First-principles data

formula & space group & theory & result \\
\hline
AuInGa4Se8 & P-42m & HSE06 & calculated lowest direct band-gap energy E$_{dir}$ 1.190 eV \\
SnPb$_5$O$_8$ & P$\bar{1}$, no. 2 & HSE06 & calculated lowest direct band-gap energy E$_{dir}$ 3.719 eV; median energy of optical excitations 6.530 eV \\